First-principles data

Formula	Space group	Case	Functional	Remark	Result
Ru₃Co	R3̄m	in the unit cell of Ru₃Rh	PBEsol	-	average electron speed at the Fermi level 4.268 10⁵ m/s; DOS spin polarization near EF -15.71 %; direction-averaged Drude plasma frequency 7.875 eV; in-plane Drude plasma frequency 8.334 eV; Drude plasma energy ħω_p along the c axis 6.864 eV; ρ × λ (directional average) 4.531 10⁻¹⁶ Ω m²
zirconium mononitride	P6₃/mmc	-	LDA	doubtful	average electron speed at the Fermi level 4.864 10⁵ m/s
Ag₂InSn	Cmmm	-	PBEsol	-	average electron speed at the Fermi level 11.27 10⁵ m/s
Eu₂HgCd	Fm3̄m	in the unit cell of Eu₂HgIn	LDA	-	average electron speed at the Fermi level 4.929 10⁵ m/s; largest local spin magnetic moment μ_spin 7.056 Bohr magnetons
alpha-Ta2C	P-3m1	-1% biaxial strain in the (0001) plane	PBEsol	doubtful	average electron speed at the Fermi level 3.976 10⁵ m/s
L12 Ni3Ge	Pm-3m	at 2 GPa	PBE	-	average electron speed at the Fermi level 1.637 10⁵ m/s
TiNbRu₂	Fm3̄m	-	r²SCAN	-	average electron speed at the Fermi level 3.526 10⁵ m/s; arithmetic mean of the Voigt and Reuss shear moduli 82.20 GPa; Young's modulus E in the Hill approximation 221.5 GPa; elastic stiffness c11 341.3 GPa; elastic stiffness c12 192.4 GPa; elastic stiffness c44 87.82 GPa
bcc elemental silver	-	-	PBE+D2	-	average electron speed at the Fermi level 13.68 10⁵ m/s; total-energy difference E − E_P63/mmc -41.94 meV/atom